Relaxed structures from a DFT study of these cases:
- tetrakis(ethylmethylamido)hafnium adsorbed on chlorinated monoclinic HfO2(-111), with 2.3 terminal Cl and 6.9 bridging Cl per nm²
- the reaction Cl* + Hf(NEtMe)4 → NEtMe* + HfCl(NEtMe)3 (Hf(NEtMe)4 = tetrakis(ethylmethylamido)hafnium) on chlorinated monoclinic HfO2(-111), with 2.3 terminal Cl and 6.9 bridging Cl per nm²

They can include metastable forms and reference structures, such as a clean host or a free molecule. Learned potentials proposed many of the starting structures, and made any amorphous part.

A slab (C12Cl24H32Hf37N4O60), relaxed in r2SCAN+rVV10 with the first 42 atoms held:
169
Lattice="11.8704 0 0 -4.9449 11.0328 0 0 0 35" pbc="T T F"
Cl 4.512 2.11 6
Cl -1.092 5.788 6.001
Cl 5.172 9.465 6
Cl -0.351 2.509 6.469
Cl 5.913 6.187 6.468
Cl 0.31 9.863 6.469
Cl 7.944 3.608 6.684
Cl 2.34 7.286 6.684
Cl -3.265 10.963 6.684
Cl 7.888 0.628 6.99
Cl 2.283 4.305 6.99
Cl -3.322 7.982 6.99
O 10.39 0.469 8.192
Hf 9.594 2.335 8.177
O 4.785 4.146 8.191
Hf 3.989 6.012 8.177
O -0.821 7.824 8.192
Hf -1.616 9.69 8.177
Hf 3.752 2.41 8.281
Hf -1.853 6.087 8.281
Hf 4.412 9.765 8.281
O 4.139 0.48 8.472
O -1.466 4.158 8.473
O 4.799 7.835 8.473
Hf 6.124 0.074 8.667
Hf 0.519 3.752 8.666
Hf 6.784 7.429 8.666
O 1.78 2.051 8.759
O 8.045 5.728 8.76
O 2.44 9.406 8.759
Hf 0.452 0.42 8.874
Hf 6.717 4.098 8.874
Hf 1.112 7.775 8.874
O 5.896 2.092 9.122
O 0.29 5.77 9.122
O 6.556 9.447 9.122
O -0.585 2.196 9.509
O 5.68 5.873 9.509
O 0.076 9.551 9.509
O 8.383 2.891 9.671
O 2.778 6.569 9.671
O -2.828 10.246 9.671
O 3.76 2.921 10.388
O -1.845 6.599 10.389
O 4.42 10.275 10.387
O 6.624 0.19 10.748
O 1.019 3.868 10.747
O 7.284 7.545 10.747
O 0.229 0.289 10.985
O 6.495 3.967 10.985
O 0.889 7.643 10.985
Hf 5.439 2.033 11.283
Hf -0.166 5.709 11.285
Hf 6.099 9.386 11.281
O 4.192 0.409 11.449
O -1.413 4.086 11.45
O 4.851 7.764 11.452
Hf -0.273 2.315 11.623
Hf 5.992 5.992 11.623
Hf 0.386 9.67 11.623
Hf 8.528 3.478 11.667
Hf 2.922 7.154 11.667
Hf -2.682 10.833 11.666
O 9.672 1.691 11.83
O 4.067 5.368 11.828
O -1.538 9.046 11.83
Hf 8.428 0.062 11.979
Hf 2.824 3.738 11.981
Hf -2.78 7.415 11.982
O 1.754 1.82 12.295
O 8.021 5.497 12.296
O 2.413 9.174 12.294
O 7.238 1.911 12.515
O 1.633 5.584 12.517
O -3.97 9.264 12.513
O 4.496 2.84 12.884
O -1.107 6.52 12.885
O 5.156 10.196 12.881
O -0.123 2.907 13.643
O 6.143 6.581 13.64
O 0.533 10.257 13.645
O 8.847 3.587 13.752
O 3.235 7.262 13.75
O -2.36 10.943 13.751
O 7.975 0.002 14.139
O 2.371 3.676 14.146
O -3.233 7.356 14.146
Hf 1.547 1.678 14.414
Hf 7.814 5.356 14.414
Hf 2.202 9.033 14.411
O 0.209 0.06 14.498
O 6.474 3.739 14.507
O 0.866 7.409 14.512
Hf 7.733 2.023 14.569
Hf 2.125 5.697 14.573
Hf -3.476 9.38 14.565
O 9.717 1.622 14.81
O 4.111 5.299 14.803
O -1.494 8.976 14.815
Hf 4.501 3.368 14.989
Hf -1.106 7.046 14.996
Hf 5.158 10.722 14.979
O 3.459 1.629 15.128
Hf -1.352 3.441 15.141
O -2.142 5.306 15.122
Hf 4.908 7.121 15.131
O 4.116 8.983 15.111
Hf -0.696 10.799 15.145
Cl 6.634 8.825 16.232
Cl 5.989 1.465 16.255
Cl 0.383 5.134 16.271
Cl 0.312 2.149 16.604
Cl 6.583 5.858 16.609
Cl 0.976 9.52 16.607
Cl 8.588 3.257 16.815
Cl 2.989 6.932 16.814
Cl -2.623 10.605 16.818
Cl 3.804 3.681 17.285
Cl -1.805 7.339 17.302
Cl 4.415 11.015 17.276
H 4.344 1.167 18.751
H 7.744 8.712 18.793
H 6.77 10.182 18.81
H 1.085 3.747 18.851
H 5.304 8.199 18.941
H 5.795 0.187 19.084
H -1.152 2.767 19.057
C 7.09 9.334 19.426
C 5.046 0.85 19.526
C 5.862 8.518 19.826
H 5.565 1.741 19.884
C 1.277 3.448 19.892
H 10.321 0.473 20.025
H 2.345 3.246 19.978
C -0.923 2.545 20.114
H -1.14 10.284 20.226
N 0.496 2.285 20.267
H 9.027 1.596 20.41
H 6.14 7.622 20.383
H 5.19 9.114 20.447
H 1.036 4.32 20.523
N -4.01 9.846 20.539
C 4.295 0.136 20.647
C 10.084 1.385 20.58
H -2.677 8.202 20.586
H -1.201 3.454 20.674
Hf 1.273 0.677 21.28
N 3.29 0.956 21.298
C -3.294 8.81 21.264
H 0.077 10.804 21.392
H 4.391 2.765 21.547
H 10.224 1.191 21.647
H 7.915 8.132 21.82
H -2.609 9.257 21.997
C 3.851 2.004 22.128
H 3.058 2.525 22.674
H 4.549 1.599 22.877
H 0.378 2.904 23.082
N 0.591 0.819 23.203
H 5.491 9.949 23.175
C 0.188 2.086 23.782
H -3.975 9.877 23.761
H -0.883 2.122 24.03
C -4.583 10.726 24.093
C 5.829 10.275 24.161
H 10.119 0.049 24.496
H 0.743 2.302 24.708
H 5.711 9.441 24.857
H -4.227 10.975 25.104

A slab (C12Cl24H32Hf37N4O60), relaxed in r2SCAN+rVV10 with the first 42 atoms held:
169
Lattice="11.8704 0 0 -4.9449 11.0328 0 0 0 35" pbc="T T F"
Cl 4.512 2.11 6
Cl -1.092 5.788 6.001
Cl 5.172 9.465 6
Cl -0.351 2.509 6.469
Cl 5.913 6.187 6.468
Cl 0.31 9.863 6.469
Cl 7.944 3.608 6.684
Cl 2.34 7.286 6.684
Cl -3.265 10.963 6.684
Cl 7.888 0.628 6.99
Cl 2.283 4.305 6.99
Cl -3.322 7.982 6.99
O 10.39 0.469 8.192
Hf 9.594 2.335 8.177
O 4.785 4.146 8.191
Hf 3.989 6.012 8.177
O -0.821 7.824 8.192
Hf -1.616 9.69 8.177
Hf 3.752 2.41 8.281
Hf -1.853 6.087 8.281
Hf 4.412 9.765 8.281
O 4.139 0.48 8.472
O -1.466 4.158 8.473
O 4.799 7.835 8.473
Hf 6.124 0.074 8.667
Hf 0.519 3.752 8.666
Hf 6.784 7.429 8.666
O 1.78 2.051 8.759
O 8.045 5.728 8.76
O 2.44 9.406 8.759
Hf 0.452 0.42 8.874
Hf 6.717 4.098 8.874
Hf 1.112 7.775 8.874
O 5.896 2.092 9.122
O 0.29 5.77 9.122
O 6.556 9.447 9.122
O -0.585 2.196 9.509
O 5.68 5.873 9.509
O 0.076 9.551 9.509
O 8.383 2.891 9.671
O 2.778 6.569 9.671
O -2.828 10.246 9.671
O 3.76 2.922 10.388
O -1.845 6.598 10.387
O 4.42 10.277 10.389
O 6.624 0.191 10.748
O 1.018 3.868 10.746
O 7.284 7.545 10.747
O 0.229 0.29 10.986
O 6.495 3.967 10.985
O 0.889 7.643 10.985
Hf 5.439 2.032 11.284
Hf -0.165 5.708 11.28
Hf 6.097 9.388 11.284
O 4.19 0.41 11.448
O -1.413 4.087 11.451
O 4.853 7.764 11.451
Hf -0.274 2.317 11.625
Hf 5.992 5.992 11.623
Hf 0.387 9.67 11.621
Hf 8.527 3.477 11.669
Hf 2.923 7.155 11.667
Hf -2.683 10.833 11.666
O 9.672 1.692 11.832
O 4.068 5.369 11.83
O -1.539 9.046 11.827
Hf 8.429 0.062 11.982
Hf 2.825 3.739 11.981
Hf -2.784 7.417 11.978
O 1.752 1.822 12.296
O 8.02 5.496 12.296
O 2.417 9.175 12.293
O 7.239 1.91 12.516
O 1.634 5.585 12.514
O -3.973 9.264 12.515
O 4.496 2.842 12.884
O -1.111 6.517 12.881
O 5.157 10.198 12.885
O -0.127 2.907 13.649
O 6.142 6.579 13.644
O 0.54 10.267 13.633
O -2.369 10.943 13.748
O 8.847 3.587 13.754
O 3.245 7.263 13.75
O 7.978 0.002 14.147
O 2.371 3.68 14.147
O -3.236 7.354 14.141
Hf 1.546 1.679 14.413
Hf 7.813 5.354 14.414
Hf 2.209 9.035 14.41
O 0.206 0.06 14.51
O 6.47 3.735 14.508
O 0.871 7.415 14.485
Hf 7.731 2.024 14.573
Hf 2.127 5.701 14.568
Hf -3.48 9.377 14.569
O 9.717 1.624 14.822
O 4.111 5.3 14.819
O -1.494 8.977 14.795
Hf 4.499 3.369 14.994
Hf -1.099 7.046 14.97
Hf 5.16 10.725 14.995
O 3.462 1.63 15.115
O -2.143 5.308 15.127
Hf 4.913 7.123 15.138
O 4.123 8.985 15.118
Hf -0.692 10.797 15.127
Hf -1.352 3.446 15.151
Cl 5.983 1.451 16.265
Cl 0.382 5.169 16.266
Cl 6.647 8.822 16.268
Cl 0.327 2.179 16.61
Cl 6.581 5.848 16.611
Cl 0.949 9.5 16.587
Cl 8.559 3.25 16.8
Cl 2.982 6.943 16.809
Cl -2.626 10.621 16.8
Cl 3.796 3.661 17.299
Cl -1.834 7.36 17.268
Cl 4.456 11.013 17.302
H -1.036 4.097 18.418
H 1.279 4.3 18.998
H -3.197 9.025 18.989
H -0.465 10.89 19.014
H 7.403 7.822 19.105
H 1.848 10.234 19.148
H -2.243 5.099 19.23
H 2.18 8.525 19.306
C -1.286 4.592 19.371
H 2.352 6.469 19.562
C -3.767 8.43 19.708
N -0.248 5.518 19.773
C 1.68 9.364 19.8
C 1.013 4.818 19.934
N 0.252 9.089 19.89
H 6.664 10.023 19.98
C -0.529 10.312 19.952
H -1.427 3.782 20.106
H -1.591 10.097 20.122
C 2.152 5.732 20.342
Hf -0.808 7.402 20.394
N -2.855 7.556 20.413
H 3.068 5.16 20.496
C 7.295 9.376 20.594
H 0.899 4.018 20.687
H 7.594 6.007 20.656
H -0.209 10.981 20.765
H 3.41 9.834 21.014
C 2.348 9.617 21.149
C 8.33 6.581 21.243
H -3.912 10.007 21.191
H 1.918 6.262 21.269
H 6.642 8.832 21.279
H 9.04 5.864 21.667
H 1.896 10.467 21.664
H 2.248 8.742 21.794
H 7.798 7.033 22.092
H -0.219 5.144 22.446
N -0.39 7.229 22.382
H -0.248 9.292 22.612
C -0.307 5.992 23.128
C -0.396 8.406 23.239
H -2.538 8.659 23.381
H -1.186 5.808 23.763
H 0.574 5.984 23.789
H 0.469 8.371 23.923
C -1.678 8.587 24.05
H -1.846 7.751 24.731
H -1.628 9.497 24.652

A slab (C12Cl24H32Hf37N4O60), relaxed in r2SCAN+rVV10 with the first 42 atoms held:
169
Lattice="11.8704 0 0 -4.9449 11.0328 0 0 0 35" pbc="T T F"
Cl 4.512 2.11 6
Cl -1.092 5.788 6.001
Cl 5.172 9.465 6
Cl -0.351 2.509 6.469
Cl 5.913 6.187 6.468
Cl 0.31 9.863 6.469
Cl 7.944 3.608 6.684
Cl 2.34 7.286 6.684
Cl -3.265 10.963 6.684
Cl 7.888 0.628 6.99
Cl 2.283 4.305 6.99
Cl -3.322 7.982 6.99
O 10.39 0.469 8.192
Hf 9.594 2.335 8.177
O 4.785 4.146 8.191
Hf 3.989 6.012 8.177
O -0.821 7.824 8.192
Hf -1.616 9.69 8.177
Hf 3.752 2.41 8.281
Hf -1.853 6.087 8.281
Hf 4.412 9.765 8.281
O 4.139 0.48 8.472
O -1.466 4.158 8.473
O 4.799 7.835 8.473
Hf 6.124 0.074 8.667
Hf 0.519 3.752 8.666
Hf 6.784 7.429 8.666
O 1.78 2.051 8.759
O 8.045 5.728 8.76
O 2.44 9.406 8.759
Hf 0.452 0.42 8.874
Hf 6.717 4.098 8.874
Hf 1.112 7.775 8.874
O 5.896 2.092 9.122
O 0.29 5.77 9.122
O 6.556 9.447 9.122
O -0.585 2.196 9.509
O 5.68 5.873 9.509
O 0.076 9.551 9.509
O 8.383 2.891 9.671
O 2.778 6.569 9.671
O -2.828 10.246 9.671
O 3.76 2.921 10.389
O -1.845 6.597 10.388
O 4.419 10.277 10.388
O 6.624 0.191 10.748
O 1.019 3.868 10.747
O 7.284 7.544 10.746
O 0.229 0.29 10.985
O 6.495 3.966 10.986
O 0.89 7.644 10.985
Hf 5.439 2.032 11.285
Hf -0.166 5.709 11.282
Hf 6.098 9.387 11.283
O 4.191 0.409 11.45
O -1.412 4.086 11.452
O 4.852 7.764 11.451
Hf -0.273 2.315 11.624
Hf 5.993 5.992 11.622
Hf 0.386 9.671 11.623
Hf 8.528 3.476 11.667
Hf 2.922 7.154 11.667
Hf -2.684 10.834 11.667
O 9.672 1.691 11.831
O 4.067 5.368 11.829
O -1.539 9.047 11.827
Hf 8.429 0.061 11.982
Hf 2.825 3.739 11.983
Hf -2.781 7.417 11.979
O 1.753 1.821 12.297
O 8.021 5.496 12.294
O 2.414 9.175 12.296
O 7.239 1.909 12.517
O 1.633 5.585 12.517
O -3.972 9.265 12.513
O 4.497 2.841 12.886
O -1.109 6.519 12.882
O 5.155 10.196 12.884
O -0.125 2.903 13.647
O 6.143 6.579 13.641
O 0.538 10.266 13.643
O 3.24 7.263 13.749
O -2.366 10.945 13.748
O 8.847 3.587 13.752
O 7.977 0.002 14.146
O 2.371 3.678 14.148
O -3.234 7.356 14.141
Hf 1.544 1.677 14.415
Hf 7.811 5.355 14.411
Hf 2.203 9.033 14.412
O 0.203 0.061 14.504
O 6.473 3.736 14.51
O 0.868 7.414 14.504
Hf 7.733 2.024 14.57
Hf 2.127 5.7 14.57
Hf -3.479 9.379 14.567
O 9.716 1.623 14.821
O 4.112 5.298 14.809
O -1.492 8.98 14.793
Hf 4.5 3.367 14.995
Hf -1.109 7.049 14.985
Hf 5.157 10.723 14.992
O 3.461 1.629 15.124
Hf -1.355 3.445 15.145
O -2.146 5.308 15.122
Hf 4.91 7.122 15.133
O 4.117 8.985 15.116
Hf -0.695 10.798 15.139
Cl 6.637 8.817 16.249
Cl 5.993 1.463 16.263
Cl 0.376 5.152 16.261
Cl 0.315 2.173 16.615
Cl 6.579 5.845 16.606
Cl 0.959 9.51 16.608
Cl 8.593 3.258 16.822
Cl 2.995 6.934 16.809
Cl -2.65 10.608 16.785
Cl 3.788 3.66 17.298
Cl -1.846 7.374 17.271
Cl 4.449 11.01 17.297
H 4.478 0.475 18.501
H 0.762 6.509 18.622
H -3.935 9.015 18.966
H 6.847 7.629 19.138
H -0.071 4.468 19.214
H -1.64 5.288 19.18
H 1.876 10.335 19.216
H 2.505 1.597 19.409
H 1.54 7.889 19.374
C 4.368 0.529 19.6
C 1.106 6.909 19.585
C 7.402 8.393 19.688
H -2.632 10.89 19.707
C -0.916 4.789 19.828
H 4.943 1.421 19.9
H 1.919 6.253 19.939
C 2.908 0.74 19.952
H -2.805 7.098 20.066
H -1.379 3.89 20.24
H 6.677 9.019 20.211
N -0.011 10.389 20.225
C 1.442 10.411 20.223
N 0.031 7.012 20.548
C 8.39 7.734 20.647
H 6.779 0.297 20.686
H 1.848 9.573 20.81
H 2.797 0.926 21.023
C -0.464 5.707 20.965
H 7.833 7.068 21.329
Hf -0.65 8.793 21.319
N -2.678 8.666 21.425
H 0.31 5.174 21.545
H -1.308 5.858 21.646
H -4.134 10.152 21.897
C -3.465 9.427 22.379
H 5.361 0.239 22.672
H 7.781 8.763 22.997
H -2.806 9.984 23.049
N -0.038 9.287 23.223
H 0.123 6.534 23.463
C 0.434 10.623 23.549
H -1.547 7.072 23.732
H 1.463 10.606 23.941
C -0.538 7.056 24.157
H 4.751 0.057 24.324
C -0.043 8.464 24.417
H 0.969 8.421 24.853
H -0.577 6.478 25.082
H -0.677 8.938 25.185

A slab (C12Cl24H32Hf37N4O60), relaxed in r2SCAN+rVV10 with the first 42 atoms held:
169
Lattice="11.8704 0 0 -4.9449 11.0328 0 0 0 35" pbc="T T F"
Cl 4.512 2.11 6
Cl -1.092 5.788 6.001
Cl 5.172 9.465 6
Cl -0.351 2.509 6.469
Cl 5.913 6.187 6.468
Cl 0.31 9.863 6.469
Cl 7.944 3.608 6.684
Cl 2.34 7.286 6.684
Cl -3.265 10.963 6.684
Cl 7.888 0.628 6.99
Cl 2.283 4.305 6.99
Cl -3.322 7.982 6.99
O 10.39 0.469 8.192
Hf 9.594 2.335 8.177
O 4.785 4.146 8.191
Hf 3.989 6.012 8.177
O -0.821 7.824 8.192
Hf -1.616 9.69 8.177
Hf 3.752 2.41 8.281
Hf -1.853 6.087 8.281
Hf 4.412 9.765 8.281
O 4.139 0.48 8.472
O -1.466 4.158 8.473
O 4.799 7.835 8.473
Hf 6.124 0.074 8.667
Hf 0.519 3.752 8.666
Hf 6.784 7.429 8.666
O 1.78 2.051 8.759
O 8.045 5.728 8.76
O 2.44 9.406 8.759
Hf 0.452 0.42 8.874
Hf 6.717 4.098 8.874
Hf 1.112 7.775 8.874
O 5.896 2.092 9.122
O 0.29 5.77 9.122
O 6.556 9.447 9.122
O -0.585 2.196 9.509
O 5.68 5.873 9.509
O 0.076 9.551 9.509
O 8.383 2.891 9.671
O 2.778 6.569 9.671
O -2.828 10.246 9.671
O 3.76 2.921 10.388
O -1.845 6.599 10.389
O 4.42 10.276 10.388
O 6.624 0.19 10.748
O 1.019 3.868 10.747
O 7.284 7.545 10.747
O 0.229 0.289 10.985
O 6.495 3.966 10.985
O 0.89 7.645 10.986
Hf 5.438 2.032 11.282
Hf -0.166 5.71 11.285
Hf 6.098 9.387 11.284
O 4.851 7.765 11.45
O 4.192 0.409 11.452
O -1.412 4.087 11.451
Hf -0.273 2.315 11.623
Hf 5.992 5.993 11.621
Hf 0.387 9.671 11.623
Hf 8.529 3.477 11.665
Hf 2.922 7.155 11.668
Hf -2.683 10.832 11.667
O 9.673 1.691 11.829
O 4.067 5.369 11.827
O -1.538 9.047 11.83
Hf 8.43 0.061 11.982
Hf 2.823 3.74 11.98
Hf -2.78 7.417 11.981
O 1.755 1.818 12.295
O 8.022 5.497 12.291
O 2.413 9.176 12.297
O 7.239 1.909 12.515
O 1.633 5.587 12.518
O -3.972 9.263 12.516
O 4.495 2.841 12.883
O -1.108 6.521 12.885
O 5.157 10.198 12.884
O -0.124 2.902 13.643
O 6.145 6.588 13.636
O 0.534 10.259 13.646
O 8.849 3.587 13.749
O 3.238 7.265 13.75
O -2.366 10.938 13.752
O 7.975 0.003 14.146
O 2.371 3.677 14.142
O -3.233 7.356 14.145
Hf 1.546 1.676 14.411
Hf 7.815 5.357 14.406
Hf 2.207 9.033 14.413
O 0.205 0.056 14.507
O 6.475 3.74 14.5
O 0.869 7.413 14.516
Hf 7.733 2.026 14.567
Hf 2.129 5.698 14.576
Hf -3.481 9.376 14.572
O 9.715 1.623 14.815
O 4.116 5.3 14.798
O -1.495 8.976 14.819
Hf 4.5 3.368 14.983
Hf -1.104 7.045 14.995
Hf 5.159 10.725 14.995
O 3.461 1.626 15.119
Hf -1.353 3.444 15.139
O -2.143 5.307 15.119
Hf 4.912 7.122 15.132
O 4.123 8.986 15.114
Hf -0.695 10.797 15.142
Cl 5.983 1.482 16.253
Cl 0.381 5.139 16.265
Cl 6.642 8.819 16.268
Cl 0.314 2.161 16.605
Cl 6.584 5.842 16.593
Cl 0.979 9.531 16.611
Cl 8.594 3.259 16.82
Cl 2.993 6.936 16.81
Cl -2.636 10.604 16.809
Cl 3.738 3.676 17.267
Cl -1.811 7.337 17.299
Cl 4.441 11.017 17.295
H 3.863 1.023 18.689
H 5.552 0.541 18.812
H 1.41 5.485 18.911
H 0.399 3.386 19.216
H 5.888 4.428 19.209
H -0.855 9.636 19.283
C 4.633 0.705 19.4
H 8.07 5.539 19.433
H 5.665 6.167 19.351
H 1.828 1.383 19.555
C 5.975 5.266 19.912
C 1.8 5.404 19.939
H 2.706 6.01 19.997
C -0.721 10.413 20.04
C 0.88 3.218 20.195
H 0.26 1.146 20.332
N 4.86 1.779 20.341
H 6.983 1.753 20.256
N 2.076 4.028 20.29
C 7.439 5.42 20.318
C 1.177 1.738 20.359
H 1.041 5.854 20.599
H -1.66 10.525 20.586
H 0.039 10.063 20.741
H 0.136 3.535 20.947
H 7.78 4.54 20.868
H 7.592 6.297 20.949
C 6.161 1.688 20.987
N 5.048 5.041 21.007
Hf 3.857 3.393 21.093
H 1.666 1.539 21.32
H 4.77 7.096 21.412
H 6.295 0.76 21.559
H 6.303 2.517 21.696
C 4.97 6.147 21.937
H 5.887 6.284 22.525
H 4.156 5.988 22.65
N 3.44 3.04 23.055
H 1.967 4.534 23.08
H 4.548 1.29 23.236
C 2.48 3.859 23.772
C 4.041 2.01 23.886
H 1.712 3.24 24.258
H 3.248 1.448 24.406
H 5.845 3.08 24.419
H 2.942 4.479 24.552
C 5.037 2.539 24.915
H 5.472 1.717 25.489
H 4.561 3.22 25.622

A slab (C12Cl24H32Hf37N4O60), relaxed in r2SCAN+rVV10 with the first 42 atoms held:
169
Lattice="11.8704 0 0 -4.9449 11.0328 0 0 0 35" pbc="T T F"
Cl 4.512 2.11 6
Cl -1.092 5.788 6.001
Cl 5.172 9.465 6
Cl -0.351 2.509 6.469
Cl 5.913 6.187 6.468
Cl 0.31 9.863 6.469
Cl 7.944 3.608 6.684
Cl 2.34 7.286 6.684
Cl -3.265 10.963 6.684
Cl 7.888 0.628 6.99
Cl 2.283 4.305 6.99
Cl -3.322 7.982 6.99
O 10.39 0.469 8.192
Hf 9.594 2.335 8.177
O 4.785 4.146 8.191
Hf 3.989 6.012 8.177
O -0.821 7.824 8.192
Hf -1.616 9.69 8.177
Hf 3.752 2.41 8.281
Hf -1.853 6.087 8.281
Hf 4.412 9.765 8.281
O 4.139 0.48 8.472
O -1.466 4.158 8.473
O 4.799 7.835 8.473
Hf 6.124 0.074 8.667
Hf 0.519 3.752 8.666
Hf 6.784 7.429 8.666
O 1.78 2.051 8.759
O 8.045 5.728 8.76
O 2.44 9.406 8.759
Hf 0.452 0.42 8.874
Hf 6.717 4.098 8.874
Hf 1.112 7.775 8.874
O 5.896 2.092 9.122
O 0.29 5.77 9.122
O 6.556 9.447 9.122
O -0.585 2.196 9.509
O 5.68 5.873 9.509
O 0.076 9.551 9.509
O 8.383 2.891 9.671
O 2.778 6.569 9.671
O -2.828 10.246 9.671
O 3.76 2.922 10.389
O -1.845 6.599 10.389
O 4.42 10.276 10.387
O 6.624 0.19 10.747
O 1.019 3.868 10.747
O 7.284 7.546 10.747
O 0.23 0.289 10.985
O 6.494 3.967 10.985
O 0.889 7.643 10.985
Hf 5.438 2.032 11.284
Hf -0.167 5.709 11.285
Hf 6.1 9.387 11.282
O 4.191 0.409 11.45
O -1.414 4.087 11.448
O 4.852 7.764 11.45
Hf -0.274 2.316 11.624
Hf 5.992 5.993 11.623
Hf 0.388 9.669 11.622
Hf 8.528 3.479 11.666
Hf 2.923 7.154 11.668
Hf -2.683 10.832 11.667
O 9.672 1.692 11.83
O 4.067 5.368 11.832
O -1.538 9.047 11.828
Hf 8.429 0.061 11.98
Hf 2.824 3.739 11.982
Hf -2.781 7.416 11.982
O 1.752 1.821 12.296
O 8.019 5.499 12.294
O 2.416 9.173 12.294
O 7.24 1.911 12.512
O 1.633 5.585 12.517
O -3.971 9.263 12.516
O 4.495 2.839 12.885
O -1.111 6.515 12.886
O 5.157 10.196 12.881
O -0.127 2.91 13.645
O 6.139 6.583 13.641
O 0.537 10.258 13.639
O 8.849 3.591 13.751
O 3.239 7.261 13.752
O -2.366 10.944 13.75
O 7.978 0.001 14.141
O 2.371 3.68 14.148
O -3.235 7.355 14.147
Hf 1.543 1.68 14.412
Hf 7.812 5.357 14.411
Hf 2.206 9.033 14.411
O 0.207 0.058 14.507
O 6.473 3.74 14.505
O 0.867 7.412 14.509
Hf 7.734 2.025 14.564
Hf 2.125 5.701 14.572
Hf -3.479 9.378 14.571
O 9.718 1.622 14.81
O 4.108 5.298 14.821
O -1.495 8.978 14.802
Hf 4.5 3.367 14.994
Hf -1.107 7.047 14.995
Hf 5.159 10.723 14.986
O 3.452 1.632 15.127
Hf -1.358 3.445 15.145
O -2.15 5.308 15.139
Hf 4.911 7.121 15.139
O 4.122 8.983 15.115
Hf -0.697 10.801 15.132
Cl 5.98 1.457 16.229
Cl 0.383 5.142 16.27
Cl 6.647 8.822 16.266
Cl 0.315 2.168 16.607
Cl 6.585 5.848 16.601
Cl 0.975 9.523 16.602
Cl 8.578 3.235 16.815
Cl 2.988 6.935 16.819
Cl -2.621 10.608 16.811
Cl 3.84 3.655 17.312
Cl -1.779 7.37 17.295
Cl 4.458 11.012 17.287
H 6.968 0.401 18.605
H 8.472 5.441 18.766
H 4.478 0.424 18.947
H 0.163 0.488 19.017
H 6.36 1.979 19.094
H 10.136 2.022 19.259
C 6.522 0.954 19.447
H 6.154 5.056 19.412
H -0.24 2.869 19.662
C 5.172 0.324 19.787
H -2.1 4.795 19.78
C 8.773 5.24 19.802
C -0.19 0.742 20.019
C -0.931 2.078 20.007
H 0.321 10.293 20.012
H 3.384 10.142 20.104
H 8.853 6.218 20.302
H 6.071 10.976 20.356
N 7.47 0.996 20.541
N 7.83 4.367 20.474
C 6.496 4.941 20.455
H 0.679 0.771 20.679
H 4.721 0.817 20.651
H 5.397 3.101 20.807
H 6.521 5.96 20.877
C 2.987 10.717 20.955
C 5.479 4.111 21.22
H 4.489 4.565 21.156
N 10.358 2.458 21.284
Hf 8.334 2.623 21.423
H 2.201 10.114 21.43
H 3.799 10.813 21.686
H 0.219 3.452 21.977
C -0.527 2.715 22.314
H 5.746 4.026 22.276
H 0.022 1.814 22.618
H -1.013 3.113 23.207
N 7.907 2.693 23.412
H 8.225 4.765 23.471
H 7.21 0.74 23.553
C 7.986 3.939 24.148
C 7.462 1.571 24.221
H 7.029 4.181 24.637
H 9.418 0.804 24.734
H 6.528 1.836 24.745
H 8.758 3.929 24.929
C 8.494 1.093 25.24
H 8.119 0.229 25.794
H 8.734 1.872 25.965
